First-principles data

Brittle cleavage along a (111) sheet of Ni solutes occupying Ir lattice sites in Ir (iridium) [Fm-3m] (Ni areal density 3.91 nm⁻², i.e. 1 per 4 in-plane primitive cells, uncharged cell, interlayer spacing 2.22 Å at the cut) was studied in r2SCAN+rVV10 on r2SCAN geometries (remark: the same calculation in r2SCAN missed its lab check; r2SCAN probably overstates the clean faces' magnetism), where its change in the relaxed work of separation per Ni atom (its segregation energy from the crystal to the new surface, negative if it embrittles) equals -0.01 eV and its relative change in the relaxed work of separation (from the pure crystal's) equals -0.1 %.